{"formula": "TiPt6Ga", "sg": "P4/mmm", "case": "neutral point defect V_Pt (next to 8 Pt and 4 Ti), simulation box of 32 atoms", "xc": "r²SCAN", "mean outward shift of the defect site's first shell of neighbours [Å]": -0.067, "largest shift of a host atom [Å]": 0.071}
{"formula": "Hf3TiV2Ta4C10", "sg": "Pm", "xc": "r2SCAN+SOC", "density of states within about 0.4 eV of the Fermi level [states/eV per atom]": 0.303}